Computed values

- tetragonal PbCs2F2Cl2 (I4/mmm, #139): r²SCAN E_f -2.38 eV per atom